Simulation summary

Pm7Mn9O28 [Cm], temperature: 300; r2SCAN+U; four-phonon contribution to the total scattering rate of heat-carrying phonons at room temperature (BTE, r2SCAN+U): 16.4 %; thermal-conductivity-weighted median phonon mean free path Λ_50 at room temperature (Boltzmann transport, r2SCAN with Hubbard U): 24.2 nm
Pd2I3Br [#2]; an optimally tuned hybrid with spin-orbit coupling; computed band gap: 2.10 eV
TaScCa2O6 [#11]; r2SCAN (remark: without LO-TO splitting); maximum zone-center phonon frequency (no LO-TO splitting): 828 cm-1
Co3CuAg2O6 [#164], temperature: 300; Boltzmann equation in r2SCAN+U; mean phonon thermal conductivity κ_ph at room temperature calculated using r2SCAN with a Hubbard U correction: 68.4 W/(m·K); lattice thermal conductivity along the least conductive direction at room temperature (BTE, r2SCAN+U): 28.96 W/(m·K); κ_L,max/κ_L,min at room temperature from the r²SCAN+U phonon BTE: 3.05; r2SCAN+U BTE mode-averaged phonon linewidth normalized by frequency at room temperature: 0.86 %; relative contribution of phonon coherences to the lattice thermal conductivity at room temperature (BTE, r2SCAN+U): 0.28 %
Pb2Tm5Ge2 [#64]; isotropic Eliashberg theory in r2SCAN; T_c (isotropic Migdal–Eliashberg): 0.0 K
ZrI2 (zirconium diiodide) [#194]; a learned potential, harmonic, on a structure that the potential relaxed and DFT didn't; MLIP-predicted lowest ω_opt(Γ) (< 0 if imaginary): 18 cm-1; MLIP highest zone-center phonon frequency without the non-analytical correction: 242 cm-1; lowest phonon frequency at cell-doubling wavevectors from a machine-learning potential (negative if imaginary): 12 cm-1; largest imaginary phonon frequency from a machine-learning potential (given as negative, 0 if none): 0 cm-1; upper limit of the phonon spectrum predicted by an ML potential: 242 cm-1; ⟨ω_ph⟩ (ML potential): 135 cm-1
NiPtO4 [P4122]; r2SCAN+U; magnetic moment: 0.00 μB/atom
Cd3HgSe4 [#121], temperature: 300; Boltzmann equation in r2SCAN+rVV10; average lattice thermal conductivity at room temperature from the Boltzmann transport equation with r2SCAN: 1.08 W/(m·K); κ_lat along the lowest-conductivity axis (T = 300 K, BTE, r²SCAN): 1.07 W/(m·K); ratio of κ_L in the most conductive direction to that in the least conductive at room temperature (Boltzmann transport, r²SCAN): 1.02; mean phonon Γ/ω (r2SCAN+vdW, 300 K): 3.3 %; fraction of the phonon thermal conductivity carried by interband tunneling at room temperature (r2SCAN BTE): 9.63 %